| Crystal | Method | log10 k_fwd (s⁻¹) at 200 °C | log10 k_fwd (s⁻¹) at 300 °C | log10 k_fwd (s⁻¹) at 400 °C | log10 k_b (s⁻¹ per site, unit coverages) at 300 °C |
|---|---|---|---|---|---|
| decomposition of surface-bound CH3N to surface-bound CH2N and hydrogen adatom on Ni(111) | harmonic transition-state theory on RPBE//rev-vdW-DF2 | 3.0 | 4.7 | 5.9 | 6.8 |